Simulation summary

compound; system; theory; remark; result
clean W(110); "reaction C2H5S2* → C2H5S* + S* at a full inhibitor layer of 1,2-ethanedithiol (bound by ethanedithiol → C2H5S2* + ½ H2; 3.4 per nm²), 1.48 nm² supercell"; transition-state theory on r2SCAN+rVV10; "this method missed its lab check on layers' densities and losses; with estimated vibrations"; "Arrhenius Ea,fwd at 250 °C 0.19 eV; log10 of the forward pre-exponential factor (in s⁻¹) at 250 °C 13.1; log10(kf/s⁻¹) at 250 °C 11.3; log10 of the forward rate per site in s⁻¹ at 250 °C, ignoring the reverse reaction 11.3"
TiN (100), bare; "reaction MoO2Br2 → MoO2Br* + Br* at a full inhibitor layer of acetylacetone (enol) (bound by Hacac → C5H7O2* + ½ H2; 3.4 per nm²), less one molecule per cell,, 1.78 nm² supercell, gas pressure 10 Pa"; transition-state theory on rev-vdW-DF2//r2SCAN+rVV10; "not checked against measurements; from a constrained structure, not a true saddle; the adsorbed precursor is ionized, so this holds only at about one per cell; the top may be a constrained point on the way into the layer; with estimated vibrations"; "log10 of the net rate per site in s⁻¹ at 250 °C, ignoring competing reactions 3.4; log10 of the net rate per site in s⁻¹ at 400 °C, ignoring competing reactions 2.3; log10 of the net rate per site in s⁻¹ at 550 °C, ignoring competing reactions 1.6"
bare Ru(0001); "reaction Hf(NMe2)4 → Hf(NMe2)3* + NMe2* (Hf(NMe2)4 = tetrakis(dimethylamido)hafnium) at a full inhibitor layer of phenol (bound by phenol → C6H5O* + ½ H2; 2.5 per nm²), 1.57 nm² cell, gas at 10 Pa"; transition-state theory on optB88-vdW//r2SCAN+rVV10; "not checked against measurements; from a constrained structure, not a true saddle; the inhibitors move aside, over an unknown barrier; with estimated vibrations"; "log10 of the net rate per site in s⁻¹ at 150 °C, ignoring competing reactions -13.4; log10 of the net rate per site in s⁻¹ at 250 °C, ignoring competing reactions -12.1; log10 of the net rate per site in s⁻¹ at 350 °C, ignoring competing reactions -11.2"
AlN(0001), with NH2 on three in four of the top Al atoms and NH3 on the rest, carrying the product of N-H* + MoCp2H2 → N-MoH2(C5H5)* + CpH; reaction MoH2(C5H5)* + H2 → MoH3* + CpH, 1.00 nm² supercell, gas pressure 10 Pa; transition-state theory on r2SCAN+rVV10; "not checked against measurements; the polar slab has an unscreened field; the precursor's own reaction is doubtful"; "Ea,des of the gaseous product at 250 °C (Arrhenius) 2.17 eV; lg(A/s⁻¹), desorption of the gaseous product, T = 250 °C 19.2; lg(k_des/s⁻¹) for gaseous product desorption, T = 250 °C -1.7"
aminated monoclinic HfO2(001), with 3.8 bridging NH2 and 3.8 bridging OH per nm²; "reaction [C4H9S]* + HfCl4 → Cl* + [C4H9S]HfCl3 at a full inhibitor layer of butanethiol (bound by BuSH + NH2* → C4H9S* + NH3; 3.8 per nm²), 1.06 nm² cell, gas at 10 Pa"; transition-state theory on HSE06-D3(BJ)//r2SCAN+rVV10; "not checked against measurements; from a constrained structure, not a true saddle; the constraint may raise the top; the slab has a lower form; with estimated vibrations"; log10 of the rate constant from the adsorbed state in s⁻¹ at 250 °C 2.5
(101) surface of α-cristobalite SiO2 at a coverage of 4.9 OCH3 nm⁻²; RuO4 adsorbed, 1.63 nm² supercell; transition-state theory on ωB97M-V//r2SCAN+rVV10; not checked against measurements; "Arrhenius activation energy of molecular desorption at 250 °C 0.36 eV; lg(k_des/s⁻¹), molecular desorption, T = 150 °C 11.1; lg(k_des/s⁻¹), molecular desorption, T = 250 °C 11.9; lg(k_des/s⁻¹), molecular desorption, T = 350 °C 12.5; lg(k_des/s⁻¹), molecular desorption, T = 450 °C 12.9"
clean Cu(111); "tricarbonyl(trimethylenemethane)ruthenium adsorbed on a full inhibitor layer of HCOOH (bound by HCOOH → CHO2* + ½ H2; 6.7 per nm²), 1.48 nm² supercell"; rev-vdW-DF2//r2SCAN+rVV10; not checked against measurements; molecular E_ads, negative for exothermic adsorption -0.44 eV
clean Mo(110); "reaction C4H10O3P* + H2 → BuPO3H2 + H* at a full inhibitor layer of butylphosphonic acid (bound by BuPO3H2 → PC4H10O3* + ½ H2; 5.9 per nm²), 1.54 nm² supercell"; r2SCAN+rVV10; "this method missed its lab check on layers' densities and losses; other bonds change too"; "reaction energy from the separated reactants to the adsorbed products 1.04 eV; overall reaction energy, separated reactants to separated products 1.15 eV; byproduct desorption energy, E_des 0.11 eV"
hydroxyl-covered hexagonal La2O3(0001) (OH coverage 10.0 nm⁻²); "reaction [C4H9S]* + HfCl4 → Cl* + [C4H9S]HfCl3 at a full inhibitor layer of butanethiol (bound by BuSH + OH* → C4H9S* + H2O; 5.8 per nm²), less one molecule per cell,, 1.20 nm² supercell"; optB88-vdW//r2SCAN+rVV10; "not checked against measurements; other bonds change too; the slab has a lower form; the surface has many forms, and lower ones may exist"; overall reaction energy, separated reactants to separated products 0.36 eV